First-principles data

* C2 Ti1 V2 (P$\bar{3}$m1): DFT-r2SCAN calculated density 5.38 g/cm3, cohesive energy E$_{c}$ 6.52 eV/atom, DOS at E$_{F}$ 0.63 per eV per atom
* Ge1 Hf2 Rh7 Sb5 Ta4 Te1 (P1): DFT-r2SCAN calculated density 10.67 g/cm3, energy above the convex hull of competing phases 22 meV per atom, cohesive energy E$_{c}$ 5.76 eV/atom
* C4 N1 Nb5 (I4/m): DFT-r2SCAN calculated density 7.83 g/cm3, energy above the convex hull of competing phases 30 meV per atom, cohesive energy E$_{c}$ 7.49 eV/atom, DOS at E$_{F}$ 0.37 per eV per atom
* I1 O7 Se1 Tl1 (P$\bar{1}$): r²SCAN+rVV10 calculated density 5.46 g/cm3, energy above the convex hull of competing phases 25 meV per atom, cohesive energy E$_{c}$ 3.23 eV/atom
* Co1 P1 Sc1 (Pnma): DFT-r2SCAN calculated density 5.46 g/cm3, energy above the convex hull of competing phases -21 meV per atom, cohesive energy E$_{c}$ 5.20 eV/atom, DOS at E$_{F}$ 0.30 per eV per atom
* As8 In1 Si24 (P$\bar{3}$m1): DFT-r2SCAN calculated density 3.02 g/cm3, energy above the convex hull of competing phases 66 meV per atom, cohesive energy E$_{c}$ 4.17 eV/atom, DOS at E$_{F}$ 0.17 per eV per atom
* Co4 N1 Zn2 (Cmmm): DFT-r2SCAN calculated density 8.44 g/cm3, energy above the convex hull of competing phases 48 meV per atom, cohesive energy E$_{c}$ 3.81 eV/atom, DOS at E$_{F}$ 0.41 per eV per atom
* B1 La24 O48 V7 (Pm): r²SCAN+U calculated density 5.85 g/cm3, energy above the convex hull of competing phases 75 meV per atom
* P2 Te3 Zr4 (P$\bar{3}$m1): r²SCAN+rVV10 calculated density 6.31 g/cm3, energy above the convex hull of competing phases 48 meV per atom, cohesive energy E$_{c}$ 5.57 eV/atom, DOS at E$_{F}$ 0.41 per eV per atom
* Zr3GaC2Sb (R3m): DFT-PBEsol calculated density 7.00 g/cm3, energy above the convex hull of competing phases 75 meV per atom, DOS at E$_{F}$ 0.31 per eV per atom
* Cu6 O8 Pt1 (C2/m): DFT-r2SCAN calculated density 6.95 g/cm3, energy above the convex hull of competing phases 44 meV per atom, cohesive energy E$_{c}$ 4.15 eV/atom, DOS at E$_{F}$ 0.31 per eV per atom
* C9 In2 Mg4 Mo6 Ta6 (C2/m): DFT-r2SCAN calculated density 9.22 g/cm3, cohesive energy E$_{c}$ 6.37 eV/atom, DOS at E$_{F}$ 0.26 per eV per atom
* Hf1 O8 Zr3 (P$\bar{4}$2m): DFT-r2SCAN calculated density 7.14 g/cm3, energy above the convex hull of competing phases 32 meV per atom, cohesive energy E$_{c}$ 7.57 eV/atom
* C2 La10 N5 O3 (C2/m): r²SCAN+rVV10 calculated density 6.87 g/cm3, energy above the convex hull of competing phases 49 meV per atom, cohesive energy E$_{c}$ 6.32 eV/atom, DOS at E$_{F}$ 0.13 per eV per atom
* tetragonal Sr$_{8}$Fe$_{8}$O$_{23}$: DFT-r2SCAN calculated density 5.54 g/cm3, energy above the convex hull of competing phases 2 meV per atom, cohesive energy E$_{c}$ 5.31 eV/atom, DOS at E$_{F}$ 0.08 per eV per atom
* Fe1 Os1 Si1 Ti1 (F$\bar{4}$3m): DFT-r2SCAN calculated density 10.66 g/cm3, cohesive energy E$_{c}$ 6.13 eV/atom
* V5S8 (P63/mmc): DFT-r2SCAN calculated density 3.98 g/cm3, energy above the convex hull of competing phases 26 meV per atom, cohesive energy E$_{c}$ 4.79 eV/atom, DOS at E$_{F}$ 0.24 per eV per atom; vs measured: V5S8 (C2/m): density = 3.9 g/cm³ (single crystal, F2/m setting, measured density)
* Cu7 Mg1 V6 (C2/m): DFT-r2SCAN calculated density 7.10 g/cm3, energy above the convex hull of competing phases 59 meV per atom, cohesive energy E$_{c}$ 4.04 eV/atom, DOS at E$_{F}$ 0.60 per eV per atom
* Ac1 Al1 F6 (R$\bar{3}$): DFT-r2SCAN calculated density 6.31 g/cm3, energy above the convex hull of competing phases -1 meV per atom, cohesive energy E$_{c}$ 5.77 eV/atom
* In1 O1 Sc2 (Cmcm): DFT-r2SCAN calculated density 5.24 g/cm3, energy above the convex hull of competing phases 31 meV per atom, cohesive energy E$_{c}$ 5.21 eV/atom, DOS at E$_{F}$ 0.41 per eV per atom
* In1 Li3 Sb2 (I$\bar{4}$2d): r²SCAN+rVV10 calculated density 4.37 g/cm3, energy above the convex hull of competing phases -16 meV per atom, cohesive energy E$_{c}$ 2.75 eV/atom
* Fe3Sn (R-3m): DFT-r2SCAN calculated density 8.43 g/cm3, energy above the convex hull of competing phases 67 meV per atom, cohesive energy E$_{c}$ 4.24 eV/atom, DOS at E$_{F}$ 0.44 per eV per atom
* Al2 Li1 Mn1 (P4/mmm): DFT-r2SCAN calculated density 3.32 g/cm3, energy above the convex hull of competing phases 50 meV per atom, cohesive energy E$_{c}$ 3.21 eV/atom, DOS at E$_{F}$ 0.38 per eV per atom
* Fr3 Sb1 Te3 (R3m): r²SCAN+D4 calculated density 5.66 g/cm3